Q: What does r²SCAN give for Hg6Se5Te (space group P3m1)?
A: The volume per atom is 30.6 Å^3/atom.